Simulation summary

tetragonal (P42/nmc) ZrO2 with Ce on 12.5% of the cation sites, clamped to the polar phase's (111) plane at 0% biaxial strain, in its own lowest orientation, one quasi-random Zr28Ce4O64 cell by DFT-LDA (remark: not checked against measurements) => shortest cell edge in the pseudocubic setting 5.076 angstrom, intermediate pseudocubic lattice constant 5.084 angstrom, long-axis lattice parameter of the pseudocubic cell 5.161 angstrom
amorphous Al2O3 with 7.2 OH per nm², reaction O-H* + Si2H6 → O-SiH2(SiH3)* + H2, 1.11 nm² cell, gas at 10 Pa by transition-state theory on ωB97M-V//r2SCAN+rVV10 (remark: r2SCAN+rVV10 missed its lab check on sticking probabilities; includes a surface proton's move; one patch of a glass that a learned potential made; the slab has a lower form; with estimated vibrations) => base-10 logarithm of the unimolecular rate constant from the adsorbed state in s⁻¹ at 250 °C -0.1
monoclinic HfO2, Lu-C pair (Lu_{Hf}–C_{O}), charge 0, at a 3-fold site of O, C1 symmetry, local vibrational mode: the only one by r²SCAN (remark: its lab check passed, but had no case like this) => harmonic isotope shift ν(¹³C) − ν(¹²C) for substitution of the defect C atom -24.6 cm^-1, change in harmonic vibrational frequency on ¹⁸O labelling of one ¹⁶O lying 1.48 Å from the C of the defect -9.0 cm^-1
amorphous ZrO2, reaction Zr-O + H2 → Zr-H + H-O of one molecule with one Zr-O bond, at one 2.02 Å bond picked as typical, with the attacked Zr bonded to 7 O, and the leaving O to 3 Zr at angles of 107° and 145° to the bond by transition-state theory on r2SCAN+rVV10 (remark: not checked against measurements; a learned potential made the glass; other bonds change too; may be several orders of magnitude too high; the search is unsure in glasses with a metal; the attacked bond doesn't fully break; no tunnelling or back reaction) => log10 of the number of reactions per bond per second at 25 °C when equilibrated with the gas at 1 bar -33.6
Ni1 Si1 (Pnma), He bound to the Ni vacancy, He with 6 Si and 4 Ni neighbors by r²SCAN (remark: rough, from a coarse k-mesh) => trace of the relaxation volume tensor 1.4 Å³
one In atom on a free-standing trigonal-prismatic (1H) MoSe2 monolayer missing one Se atom from its upper face, adatom binding site reached from the lower side by r2SCAN+rVV10 (remark: this method missed its lab check) => height relative to the layer mid-plane (negative below) -3.84 angstrom
electron ionization of gaseous GaH3(PH3) with neutral loss of GaH3 to leave PH3⁺ and 2 free electrons by r2SCAN-D4//ωB97X-D3(BJ) (remark: not checked against measurements) => 0 K thermochemical limit for the reaction 10.24 eV
wurtzite GaN with Zn on 12.5% of the cation sites and Sn on 12.5% of the cation sites, stress-free, one quasi-random Ga36Zn6Sn6N48 cell by r2SCAN+rVV10 (remark: not checked against measurements) => piezoelectrically stiffened longitudinal sound velocity along the c axis 7.57 km/s
Si, Te-vacancy complex (V_{Si}–Te_{Si}), overall spin moment 2 μB when the defect charge is 0, 1 μB when it is -1 by DD-r2SCAN (remark: the spin is unsure; such values missed their lab check) => full width at half maximum of the emission band at 0 K for hole capture at charge -1 0.13 eV
strontium–zirconium neutral-atom pair in isolation, collision: head-on, energy: CM frame, electronic state: lowest found by scalar-relativistic r2SCAN (remark: not checked against measurements) => r_min(E = 300 eV) 0.908 angstrom, r_min(E = 1000 eV) 0.644 angstrom, r_min(E = 3000 eV) 0.4618 angstrom
clean Cu(111), reaction Hf(NEtMe)4 → C12H31HfN4* + H* (by C-H scission; Hf(NEtMe)4 = tetrakis(ethylmethylamido)hafnium) at a full inhibitor layer of pyridine (bound by pyridine → C5H4N* + ½ H2; 4.7 per nm²), A = 1.48 nm² per cell by r2SCAN+rVV10 (remark: the inhibitors move aside, over an unknown barrier) => dTS(C–H), reacting atoms 1.87 angstrom, dTS(H–Cu), reacting atoms 1.61 angstrom, dTS(C–Cu), reacting atoms 2.26 angstrom
gas-phase ion-pair formation e⁻ + Si(O)Me → SiO⁻ + CH3⁺ + e⁻ by B2GP-PLYP-D3(BJ)//ωB97X-D3(BJ) (remark: not checked against measurements) => 0 K thermochemical limit for the reaction 10.64 eV
the gas-phase dissociation C3F3 → CF2C + CF, parent molecule: trifluoropropargyl radical by CCSD(T)//ωB97X-D3(BJ) (remark: not checked against measurements) => BDE at 0 K 5.13 eV
amorphous InGaZnO4, Zn atom (bonded to 4 O; 2.85 Å from the defect) at an O vacancy holding two H (charge +2; as one H on metal and a hydroxyl; the missing O was bonded to 3 In and 1 Zn; nearest metals In at 1.8 Å, Zn at 2.0 Å, In at 2.4 Å, In at 2.6 Å and Ga at 3.5 Å) by r²SCAN (remark: such values missed their lab check; a learned potential made the glass; includes a lasting rearrangement of the glass; the sign means little, as η is near 1) => zinc-67 quadrupolar coupling C_Q -8.9 MHz, ηQ 0.93
gas-phase ligand exchange Ni(CH2CHCH2)Cp + Zn(C2H5)2 → Ni(C2H5)Cp + Zn(CH2CHCH2)(C2H5) by ωB97X-D3(BJ) => ΔS‡(298 K, 1 bar) relative to separated reactants on the singlet surface -207.8 J/(mol K), ZPE(TS) − ΣZPE(isolated reactants) for the singlet path 3.3 kJ mol⁻¹
gas-phase ion-pair formation e⁻ + MoO(Me-amd) → Mo(Me-amd)⁺ + O⁻ + e⁻, Me-amd: N,N'-dimethylacetamidinato by CCSD(T)//ωB97X-D3(BJ) (remark: not checked against measurements; some of this molecule's thresholds have a large triples correction) => 0 K thermochemical limit for the reaction 11.16 eV